VRb2I2Cl4 (space group I4/mmm) was studied in r²SCAN+U+rVV10, where its shortest V–Cl bond length equals 2.30 Å, its shortest V–I bond length equals 2.75 Å and its shortest Rb–Cl bond length equals 3.67 Å.
C10H16I2N4S2Zn (space group P-1) was studied in r²SCAN+rVV10, where its shortest H–C bond length equals 1.08 Å, its shortest N–C bond length equals 1.34 Å, its shortest C–S bond length equals 1.73 Å, its shortest N–Zn bond length equals 2.00 Å and its shortest Zn–I bond length equals 2.58 Å.